First-principles data

formula; space group; case; functional; magnetic moment of Si (at the transition state) [μB]; relaxation volume (at the transition state) [Å³]; shortest Si-Al distance (at the transition state) [Å]; shortest Si-Ta distance (at the transition state) [Å]
hexagonal Ta2AlC; P6_3/mmc, no. 194; diffusion of interstitial Si; r²SCAN; 0; 10.1; 2.38; 2.58